Computed values

gaseous Sn(SiCl3)Cl3⁺, doublet, cation of: trichloro(trichlorosilyl)tin / ωB97X-D3(BJ) / Sn–Si separation: 2.796 Å / Sn–Cl interatomic distance (central atom to ligand): 2.252 Å / ∠Cl–Sn–Cl: 116 degrees / angle subtended at Sn by Cl and Si: 102 degrees
gaseous Sn(SiMe3)Cl3, name: trichloro(trimethylsilyl)tin / ωB97X-D3(BJ) / Sn–Si separation: 2.542 Å / Sn–Cl interatomic distance (central atom to ligand): 2.317 Å / ∠Cl–Sn–Cl: 105 degrees / angle subtended at Sn by Cl and Si: 114 degrees
gaseous Sn(SiCl3)Cl3 / PBE0-D3(BJ) / coordination bond length Sn-Si, central atom to ligand: 2.573 Å / coordination bond length Sn-Cl, central atom to ligand: 2.309 Å / IAO charge on the central Sn: 1.01 e / QTAIM charge on the central Sn: 1.61 e
gas-phase silylation reaction Sn(CH3)4 + SiH4 → Sn(SiH3)(CH3)3 + CH4 / ωB97X-D3(BJ) / interatomic distance R(Sn-Si) of the newly created bond in the first product: 2.54 Å / MBO of the newly formed Sn–Si bond in product 1: 0.88 / Hirshfeld partial charge on the Sn atom of the first product: 0.41 e / r(H–C) for the bond formed in the second product: 1.10 Å / Mayer bond order between the newly bonded H and C atoms in the second product: 1.00